Calculated properties

Crystal & Symmetry & System & Functional & Remark & Result \\
\hline
Cd$_{3}$BeTe$_{4}$ & P$\bar{4}$3m, no. 215 & - & HSE06 & - & compression modulus 44 GPa \\
MgScPtCu & F-43m & Ga substituting for Pt, 1 in 8 & GAM & - & near-Fermi-level density of states (DOS, window half-width ≈ 0.4 eV) 0.568 states/eV per atom \\
In$_{2}$AuSrGe & I4mm, no. 107 & Sr-site Hf (HfSr), on 1 of 5 sublattice sites & LDA & doubtful: it includes the strain energy of another functional's geometry & ΔE$_{sub}$ 3.9 eV \\
Rh$_{2}$MgSi & Fm$\bar{3}$m, no. 225 & neutral Si on the Mg site (SiMg), calculated in a cell of 32 atoms & LDA & - & near-Fermi-level density of states (DOS, window half-width ≈ 0.4 eV) 0.510 states/eV per atom \\